{"compound": "Ni(111) on PbF2(111) (fluorite structure)", "method": "r²SCAN+rVV10", "interfacial distance [Å]": 2.04}
{"compound": "Pt(111)–Hf-terminated SrHfO3(101) (orthorhombic perovskite structure) interface", "method": "r²SCAN+rVV10", "interfacial distance [Å]": 2.14}
{"compound": "Al(111) on AlF3(10−10) (rhombohedral trifluoride structure)", "method": "r²SCAN+rVV10", "interfacial distance [Å]": 2.78}
{"compound": "Os(0001) on ZrO2-ended BaZrO3(001) (cubic perovskite structure)", "method": "r²SCAN+rVV10", "interfacial distance [Å]": 2.24}
{"compound": "Cu3Au(111) on LaAlO3(10−10) (rhombohedral perovskite structure)", "method": "r²SCAN+rVV10", "interfacial distance [Å]": 1.92}
{"compound": "Pd(111)–Al2O3(11−20) (corundum structure) interface", "method": "r²SCAN+rVV10", "interfacial distance [Å]": 1.83}
{"compound": "Co(0001) on MgO(001) (rock salt structure)", "method": "r²SCAN+rVV10", "interfacial distance [Å]": 2.52}
{"compound": "Sn(100)–Zr-terminated CaZrO3(010) (orthorhombic perovskite structure) interface", "method": "r²SCAN+rVV10", "interfacial distance [Å]": 2.34}
{"compound": "In(101)–Zr-terminated CaZrO3(010) (orthorhombic perovskite structure) interface", "method": "r²SCAN+rVV10", "interfacial distance [Å]": 2.57}
{"compound": "Ir(001)–Cu2O(111) (cuprite structure) interface", "method": "r²SCAN+rVV10", "interfacial distance [Å]": 1.76}
{"compound": "Ag(001)–BiOCl(001) (matlockite structure) interface", "method": "r²SCAN+rVV10", "interfacial distance [Å]": 2.74}
{"compound": "Pd(001)–La2SiO5(100) (X1 oxyorthosilicate structure) interface", "method": "r²SCAN+rVV10", "interfacial distance [Å]": 2.13}